crystal	system	functional	remark	result
bare Ru(0001)	reaction C8H20NSi* → CH2* + C7H18NSi* at a full inhibitor layer of butyl(dimethylamino)dimethylsilane (bound by SiMe2(nBu)(NMe2) → SiC8H20N* + ½ H2; 1.9 per nm²), 1.57 nm² cell	optB88-vdW//r2SCAN+rVV10	r2SCAN+rVV10 missed its lab check on layers' densities and losses; the products may lie far above their lowest places	reaction energy ΔE, products in the adsorbed state -0.10 eV
OH-terminated amorphous Al2O3 (7.2 OH nm⁻²)	reaction O-H* + MoO2(acac)2 → O-MoO2(acac)* + Hacac (MoO2(acac)2 = bis(acetylacetonato)dioxomolybdenum) at a full inhibitor layer of bis(dimethylamino)dimethylsilane (bound by SiMe2(NMe2)2 + H* → SiC4H12N* + C2H7N; 1.8 per nm²), 1.11 nm² cell	HSE06-D3(BJ)//r2SCAN+rVV10	not checked against measurements; one patch of a glass that a learned potential made; the slab has a lower form	reaction energy from the separated reactants to the adsorbed products -1.39 eV; ΔE, separated reactants → separated products -0.81 eV
OH-terminated amorphous SiO2 (4.1 OH nm⁻²)	reaction [C7H5O2]* + HfCl4 → Cl* + [C7H5O2]HfCl3 at a full inhibitor layer of benzoic acid (bound by PhCOOH + OH* → C7H5O2* + H2O; 3.4 per nm²), 1.45 nm² cell	rev-vdW-DF2//r2SCAN+rVV10	not checked against measurements; one patch of a glass that a learned potential made; the slab has a lower form	reaction energy from the separated reactants to the adsorbed products -0.29 eV; ΔE, separated reactants → separated products 0.28 eV
clean CoSi2(111) surface with Si-Co-Si trilayer termination	reaction MoO2Cl2 → MoO2Cl* + Cl* at a full inhibitor layer of aniline (bound by aniline → C6H6N* + H*; 3.6 per nm²), 1.10 nm² cell	rev-vdW-DF2//r2SCAN+rVV10	not checked against measurements; the inhibitors move aside, over an unknown barrier	reaction energy from the separated reactants to the adsorbed products -1.44 eV
clean TiN(100)	reaction Ru(EtCp)(NC4H4) → Ru(NC4H4)* + EtCp* (Ru(EtCp)(NC4H4) = (ethylcyclopentadienyl)(pyrrolyl)ruthenium), 1.16 nm² cell	optB88-vdW//r2SCAN+rVV10	not checked against measurements	reaction energy from the separated reactants to the adsorbed products -1.65 eV
OH-terminated amorphous HfO2 (6.7 OH nm⁻²)	reaction Hf(NMe2)4 → HfC8H24N4(H)* (in which the surface's O-H bond parts, with what it took from the surface in brackets; Hf(NMe2)4 = tetrakis(dimethylamido)hafnium) at a full inhibitor layer of HCOOH (bound by HCOOH + OH* → CHO2* + H2O; 6.7 per nm²), less one molecule per cell,, 1.19 nm² cell	HSE06-D3(BJ)//r2SCAN+rVV10	not checked against measurements; one patch of a glass that a learned potential made	reaction energy from the separated reactants to the adsorbed products -0.92 eV
clean Cu(111)	reaction HfCp(NMe2)3 → C11H22HfN3* + H* (by C-H scission; HfCp(NMe2)3 = (cyclopentadienyl)tris(dimethylamido)hafnium) at a full inhibitor layer of butanoic acid (bound by nPrCOOH → C4H7O2* + ½ H2; 6.1 per nm²), less one molecule per cell,, 1.48 nm² cell	optB88-vdW//r2SCAN+rVV10	not checked against measurements; a product has no bond to the surface, and might desorb; the inhibitors move aside, over an unknown barrier	reaction energy from the separated reactants to the adsorbed products 0.76 eV
(NH2 + H)/Si(100)-(2×1) (1 NH2 and 1 H per dimer, all NH2 on the same side of the row)	reaction Si-H* + MoCl5 → Si-Cl* + MoHCl4 at a full inhibitor layer of butanethiol (bound by BuSH + NH2* → C4H9S* + NH3; 3.4 per nm²), less one molecule per cell,, 1.18 nm² cell	optB88-vdW//r2SCAN+rVV10	not checked against measurements	reaction energy from the separated reactants to the adsorbed products -1.05 eV; ΔE, separated reactants → separated products -0.13 eV
bare Pt(111)	reaction C4H7O* → C4H6O + H* at a full inhibitor layer of butanal (bound by butanal → C4H7O* + ½ H2; 5.4 per nm²), 1.67 nm² cell	optB88-vdW//r2SCAN+rVV10	r2SCAN+rVV10 missed its lab check on layers' densities and losses; other bonds change too; the reference surface relaxed to a lower form	ΔEr (gaseous product desorbed) 2.08 eV; energy cost of desorbing the volatile by-product 1.61 eV
amorphous MoO3 with 4.1 OH per nm² (a model of molybdenum's native oxide), carrying the product of Ru(dmbd)(CO)3 → Ru(dmbd)(CO)2* + CO	reaction Ru(dmbd)(CO)2* + H2 → Ru(dmbd)(CO)2(H2) (which leaves the surface), 1.46 nm² cell	HSE06-D3(BJ)//r2SCAN+rVV10	not checked against measurements; a structure isn't fully relaxed; its electronic state is in doubt; one patch of a glass that a learned potential made; the precursor's own reaction is doubtful	reaction energy from the separated reactants to the adsorbed products -0.07 eV; energy cost of desorbing the volatile by-product 1.19 eV
hydroxylated wurtzite ZnO(0001), with 5.6 bridging OH per nm²	reaction MoO2Cl2 → MoO2Cl* + Cl* at a full inhibitor layer of aniline (bound by aniline + OH* → C6H6N* + H2O; 4.9 per nm²), less one molecule per cell,, 1.44 nm² cell	HSE06-D3(BJ)//r2SCAN+rVV10	not checked against measurements; in the adsorbed product the ligand only bridges to the surface; other bonds change too; the polar slab has an unscreened field	reaction energy from the separated reactants to the adsorbed products -1.57 eV
bare Rh(111)	reaction MoOCl4 → MoOCl3* + Cl*, 0.99 nm² cell	rev-vdW-DF2//r2SCAN+rVV10	not checked against measurements; its electronic state is in doubt; r2SCAN+rVV10's magnetism here may be an artefact	reaction energy from the separated reactants to the adsorbed products -3.79 eV
amorphous WO3 with 4.1 OH per nm² (a model of tungsten's native oxide)	reaction O-H* + Ru(EtCp)(dmpd) → O-Ru(EtCp)* + Hdmpd (Ru(EtCp)(dmpd) = (2,4-dimethylpentadienyl)(ethylcyclopentadienyl)ruthenium), 1.46 nm² cell	rev-vdW-DF2//r2SCAN+rVV10	not checked against measurements; one patch of a glass that a learned potential made	reaction energy from the separated reactants to the adsorbed products -1.03 eV; ΔE, separated reactants → separated products 0.24 eV; energy cost of desorbing the volatile by-product 1.27 eV
O-Ru(cymene)(chd·H)*-decorated amorphous Ta2O5 (4.7 OH per nm²), made by O-H* + Ru(cymene)(chd) → O-Ru(cymene)(chd·H)*	reaction Ru(cymene)(chd·H)* + H2 → RuH(cymene)* + chd·H2, 1.27 nm² cell	rev-vdW-DF2//r2SCAN+rVV10	not checked against measurements; one patch of a glass that a learned potential made; other bonds change too; the slab has a lower form	reaction energy from the separated reactants to the adsorbed products 0.45 eV; ΔE, separated reactants → separated products 0.46 eV; energy cost of desorbing the volatile by-product 0.01 eV
hydroxylated ZrO2(-111) in the monoclinic phase, with 4.5 bridging OH/nm²	reaction O-H* + MoO2(acac)2 → O-MoO2(acac)* + Hacac (MoO2(acac)2 = bis(acetylacetonato)dioxomolybdenum), 1.33 nm² cell	rev-vdW-DF2//r2SCAN+rVV10	not checked against measurements	reaction energy from the separated reactants to the adsorbed products -2.41 eV; ΔE, separated reactants → separated products -1.68 eV; energy cost of desorbing the volatile by-product 0.73 eV
W(110) surface covered by half a monolayer of oxygen on triply coordinated sites in a (2×1) pattern	reaction MoO2Cl2 → MoO2Cl* + Cl* at a full inhibitor layer of (dimethylamino)trimethylsilane (bound by SiMe3(NMe2) → SiC3H9* + C2H6N*; 1.2 per nm²), less one molecule per cell,, 1.70 nm² cell	optB88-vdW//r2SCAN+rVV10	not checked against measurements	reaction energy from the separated reactants to the adsorbed products -2.28 eV
amorphous Si3N4 with 4.3 F and 4.3 NH per nm²	reaction Ru(dmbd)(CO)3 → RuC9H10O3* (in which the surface's Si-N bond parts; Ru(dmbd)(CO)3 = tricarbonyl(2,3-dimethylbutadiene)ruthenium), 1.16 nm² cell	r2SCAN+rVV10	not checked against measurements; its edge-sharing tetrahedra may be unusually reactive; one patch of a glass that a learned potential made; the slab has a lower form	reaction energy from the separated reactants to the adsorbed products -0.46 eV
clean Mo(110)	reaction C12H28NSi* → CH2* + C11H26NSi* at a full inhibitor layer of (dimethylamino)dimethyl(octyl)silane (bound by SiMe2(nOct)(NMe2) → SiC12H28N* + ½ H2; 2.6 per nm²), 1.54 nm² cell	r2SCAN+rVV10	this method missed its lab check on layers' densities and losses; the products may lie far above their lowest places	reaction energy ΔE, products in the adsorbed state 0.23 eV
Cu2O(100) slab with 5.6 bridge-bonded OH per nm² (native Cu oxide model)	reaction O-H* + HfCl4 → O-HfCl3* + HCl at a full inhibitor layer of 3-hexyne (bound by hexyne + H* → C6H11*; 2.8 per nm²), 1.43 nm² cell	optB88-vdW//r2SCAN+rVV10	not checked against measurements	ΔE, separated reactants → separated products -0.57 eV
hydroxylated hexagonal La2O3(0001), with 10.0 OH per nm²	reaction Ru(tmm)(CO)3 → RuC7H6O3* (in which the surface's O-H bond parts; Ru(tmm)(CO)3 = tricarbonyl(trimethylenemethane)ruthenium) at a full inhibitor layer of butanethiol (bound by BuSH + OH* → C4H9S* + H2O; 5.8 per nm²), less one molecule per cell,, 1.20 nm² cell	ωB97M-V//r2SCAN+rVV10	not checked against measurements; other bonds change too; the slab has a lower form; the surface has many forms, and lower ones may exist	reaction energy from the separated reactants to the adsorbed products 1.54 eV
model ruthenium native oxide, disordered RuO2 on Ru(0001), OH density 3.8 per nm²	reaction O-H* + Mo(NMe2)4 → O-Mo(NMe2)3* + HNMe2 (Mo(NMe2)4 = tetrakis(dimethylamido)molybdenum), 1.57 nm² cell	RPBE//r2SCAN+rVV10	not checked against measurements; its electronic state is in doubt; one patch of a glass that a learned potential made	reaction energy from the separated reactants to the adsorbed products -0.90 eV; ΔE, separated reactants → separated products -1.59 eV; E(separated products) − E(separated reactants), with the surface annealed -1.70 eV; energy cost of desorbing the volatile by-product -0.69 eV
GaN(0001) with every outermost Ga atom capped, 75% by OH and 25% by H2O	reaction O-H* + Ru(EtCp)2 → O-Ru(EtCp)* + EtCpH (Ru(EtCp)2 = bis(ethylcyclopentadienyl)ruthenium), 1.05 nm² cell	rev-vdW-DF2//r2SCAN+rVV10	not checked against measurements; the polar slab has an unscreened field; the slab has a lower form	reaction energy from the separated reactants to the adsorbed products 0.98 eV; ΔE, separated reactants → separated products 0.89 eV
OH-terminated wz-CoO(0001), 5.7 bridge-bonded OH per nm², a model for cobalt's native oxide	reaction O-H* + Ru(tmm)(CO)3 → O-Ru(CO)3(tmm·H)* (Ru(tmm)(CO)3 = tricarbonyl(trimethylenemethane)ruthenium) at a full inhibitor layer of butylphosphonic acid (bound by BuPO3H2 → PC4H10O3* + H*; 2.8 per nm²), 1.40 nm² cell	optB88-vdW//r2SCAN+rVV10	not checked against measurements; a product has no bond to the surface, and might desorb; a surface atom is drawn up, over an unknown barrier; other bonds change too; this method nearly closes the oxide's gap	reaction energy from the separated reactants to the adsorbed products -0.80 eV